Calculated properties

compound, symmetry, system, method, remark, result
BaMg2AuZn, "I4mm, #107", "(100)-oriented surface, 6.7 Å film", r2SCAN meta-GGA, doubtful, N(E) within ~0.2 eV of EF 0.698 states/eV per atom
CrMn2Ni, "P4/mmm, #123", -, GGA-PBEsol, "doubtful: the average over energy may be far from the value at the Fermi level itself, and can even change the other way", near-EF spin polarization -25.23 %
Ta5MoN6, P31m, "neutral N vacancy (next to 5 Ta), 36-atom cell", r2SCAN meta-GGA, -, average displacement of first-nearest-neighbor atoms away from the defect site -0.049 Å; greatest distance moved by any host atom 0.179 Å
PbCO2Cl, "C2/m, #12", "point defect Te_Cl, 1 in 8", DD-RSH-CAM, -, computed energy of the lowest unoccupied state relative to the highest occupied state 2.116 eV; net spin magnetisation per cell 1 μ_B; largest atomic spin magnetic moment 0.652 μ_B
Ga2Al2N3P, R3m, "Sc substituting for Al (3-fold site), 1 in 8", r2SCAN meta-GGA, -, lattice constant a 3.301 Å; c-axis lattice parameter 33.26 Å; mean distance between the dopant and its 3 nearest neighbours 2.108 Å; relative variation of the volume per atom 1.889 %
Ru2CoNi, "P-6m2, #187", "(11-20)-oriented surface, 6.5 Å film", GGA-PBEsol, -, mean nearest-neighbor separation 2.443 Å; film thickness (nucleus to nucleus) 5.073 Å; minimum distance between any two atoms 2.400 Å
TiSn2PtS8, "P2/m, #10", "neutral point defect Vac_S (next to 1 Pt and 2 Sn), 24-atom cell, from the pure elements", r2SCAN meta-GGA, doubtful: it includes the strain energy of another functional's geometry, E_f 1.61 eV
Mo3CrC4, "Imm2, #44", -, MACE-MPA-0 (machine-learned potential), -, volume 9.9 Å³/atom
ScZn2, "P6_3/mmc, #194", -, r²SCAN+rVV10, -, N(E) within ~0.4 eV of EF 0.736 states/eV per atom
MgHgSn2P4, "I-4, #82", "point defect Ge_P, 1 in 16", HSE06 hybrid DFT, -, computed largest gap near EF 0.739 eV; computed energy of the lowest unoccupied state relative to the highest occupied state 0.000 eV
holmium chromate, "I4_1/amd, #141", -, MS1, -, largest atomic spin magnetic moment 3.792 μ_B
Cd4Hg2SeTe5, P3m1, -, r2SCAN meta-GGA, -, lattice constant a 4.595 Å; c-axis lattice parameter 22.46 Å
Hf2Ta3NbC6, P-1, "neutral C interstitial, 24-atom cell", r²SCAN+SOC, -, N(E) within ~0.4 eV of EF 0.275 states/eV per atom
ZnPSeS2, "C2/m, #12", "freestanding sheet, 2 layers", DFT-LDA, -, ionization potential (IP) 5.99 eV
Y3RhNi, "P2_1/m, #11", -, GGA-PBEsol, -, lowest optical phonon frequency at Γ (imaginary shown as negative) 65.17 cm⁻¹
Mg2Rh2Zn, "P4/mbm, #127", "(100)-oriented surface, 12.9 Å film", HSE12s, -, workfunction 3.83 eV